DFT results

- Pd4Zn2GaSn [P4/mmm], neutral Zn vacancy (14-fold site), 32-atom cell: r2SCAN+SOC density of states within about 0.4 eV of the Fermi level 0.366 states/eV per atom
- Co3 Rh3 Ti1 W1 [P-4m2, tetragonal], neutral antisite tungsten on the rhodium sublattice (W_Rh) (next to 4 Co, 4 Rh and 4 Ti), 32 atoms per supercell: PBEsol density of states within about 0.4 eV of the Fermi level 0.884 states/eV per atom
- Mn4 Nb1 Ti3 [Pmmm, orthorhombic], tantalum atom occupying a titanium lattice site (Ta_Ti) (14-fold site), 1 out of 12: HSEsol density of states within about 0.4 eV of the Fermi level 0.757 states/eV per atom
- Sc5 Se4 [I4/m, tetragonal]: r2SCAN+SOC density of states within about 0.4 eV of the Fermi level 0.804 states/eV per atom
- Al1 C1 Ti2 [R-3m, rhombohedral], neutral vacant titanium site (Va_Ti), 28 atoms per supercell: HSE06 density of states within about 0.4 eV of the Fermi level 0.368 states/eV per atom
- SnGe4 [Cm], neutral Ge vacancy (site 6 of 8), 30-atom cell: r2SCAN+rVV10 density of states within about 0.4 eV of the Fermi level 0.186 states/eV per atom
- Ni1 Ti2 [I4/mcm, tetragonal], neutral interstitial nitrogen (N_i), 24 atoms per supercell: mBEEF density of states within about 0.4 eV of the Fermi level 1.268 states/eV per atom
- zirconium monogermanide (ZrGe) [C2/c, monoclinic]: PBEsol density of states within about 0.4 eV of the Fermi level 0.367 states/eV per atom
- Cu1 F6 Pt1 [R-3, rhombohedral], bismuth atom occupying a platinum lattice site (Bi_Pt), 1 out of 4: r2SCAN density of states within about 0.4 eV of the Fermi level 0.241 states/eV per atom, spin polarisation near the Fermi level -84.18 %, net spin moment of the cell 5 μB, largest spin moment on one atom 0.887 μB
- RhAu2Zn3 [P4/mmm]: TASK density of states within about 0.4 eV of the Fermi level 0.244 states/eV per atom
- Al9 Ru2 Y3 [Immm, orthorhombic], neutral vacant yttrium site (Va_Y) (17-fold site), 42 atoms per supercell: HSE06 density of states within about 0.4 eV of the Fermi level 0.370 states/eV per atom
- C3 N4 Nb7 [P-6m2, hexagonal], phosphorus atom occupying a nitrogen lattice site (P_N) (site 2 of 2), dopant: P, 25%: LDA density of states within about 0.4 eV of the Fermi level 0.510 states/eV per atom
- C1 Ge5 Sn2 [Pm, monoclinic], neutral vacant tin site (Va_Sn) (next to 2 C), 32 atoms per supercell: HSE06 density of states within about 0.4 eV of the Fermi level 0.180 states/eV per atom
- Ni1 Rh3 Ru4 [P-6m2, hexagonal], iron atom occupying a rhodium lattice site (Fe_Rh) (next to 6 Rh and 6 Ru), dopant: Fe, 16.7%: PBEsol density of states within about 0.4 eV of the Fermi level 1.215 states/eV per atom
- Sc2CuSi3 [Fmmm]: PBEsol density of states within about 0.4 eV of the Fermi level 0.352 states/eV per atom
- Mo3 Nb2 Ta1 [Pmma, orthorhombic]: HSE12s+SOC density of states within about 0.4 eV of the Fermi level 0.654 states/eV per atom
- cubic Laves phase ScIr2: PBEsol density of states within about 0.4 eV of the Fermi level 0.789 states/eV per atom
- Nb5Au2 [I4/mmm], neutral Au-on-Nb antisite (next to 14 Nb), 35-atom cell: r2SCAN density of states within about 0.4 eV of the Fermi level 0.803 states/eV per atom
- titanium diselenide (TiSe2) [P6_3/mmc, hexagonal]: TM density of states within about 0.4 eV of the Fermi level 0.462 states/eV per atom
- Al4 Pt2 Rh1 Ru1 [P4mm, tetragonal], manganese atom occupying a ruthenium lattice site (Mn_Ru), 1 out of 4: r2SCAN density of states within about 0.4 eV of the Fermi level 0.322 states/eV per atom, spin polarisation near the Fermi level -4.81 %, net spin moment of the cell 3.068 μB, largest spin moment on one atom 3.457 μB
- In1 Nb6 S8 [P3, trigonal]: r2SCAN density of states within about 0.4 eV of the Fermi level 0.288 states/eV per atom
- ScHf2Zr4Ti [P4/mmm], neutral Ti interstitial, 32-atom cell: OFR2 density of states within about 0.4 eV of the Fermi level 1.461 states/eV per atom
- Ag2 Ca1 Se4 Te1 [Imma, orthorhombic]: SG4 density of states within about 0.4 eV of the Fermi level 0.431 states/eV per atom
- Ge2 Sb1 Se3 [P-1, triclinic], neutral native antimony interstitial (Sb_i), 36 atoms per supercell: HSE06 density of states within about 0.4 eV of the Fermi level 0.124 states/eV per atom